Computed values

r2SCAN gives hexagonal Cu₃Sc₂AlO₆ [P6₃/mcm] a shear modulus μ of 59 GPa and an E-modulus of 157 GPa.
r2SCAN gives tetragonal AgCuBeGeS₄ [I-4] a shear modulus μ of 32 GPa and an E-modulus of 85 GPa.
r2SCAN predicts that CoNi3Pt2 [C2/m] has a shear modulus μ of 98 GPa and an E-modulus of 256 GPa.
r2SCAN gives tetragonal YHfSb [I4/mmm] a shear modulus μ of 49 GPa and an E-modulus of 123 GPa.
r2SCAN predicts that tetragonal TaMnCo₂Sb₂ [I-42d] has a shear modulus μ of 75 GPa and an E-modulus of 193 GPa.
r2SCAN gives Sc4Pb3 [I-43d] a shear modulus μ of 40 GPa and an E-modulus of 100 GPa.
r2SCAN gives monoclinic Bi₂₄V₂O₄₁ [C2] a shear modulus μ of 28 GPa and an E-modulus of 72 GPa.
r2SCAN gives tetragonal ordered K₀.₂₅Na₀.₇₅B₄P₅ [P-4m2] a shear modulus μ of 50.7 GPa and an E-modulus of 128 GPa.